Computed values

We ran RPBE ΔSCF on r2SCAN+rVV10 geometries on a surface Ir atom (bonded to 9 Ir, and to C and Mo of the adsorbate; 0.2 Å above the adsorbate-free surface's top heavy atom; one of 2 alike) beside intact adsorbed Mo(CO)6 on bare (111)-oriented iridium surface (adsorbed at an areal density of 0.98/nm²) (remark: its lab check passed, but had no case like this; at best metastable, as a reacted form is lower) and found that its EB(Ir 4f7/2) (EF = 0, calibrated to one experimental line) is 60.79 eV and its Ir 4f7/2 BE shift from the substrate signal is -0.02 eV.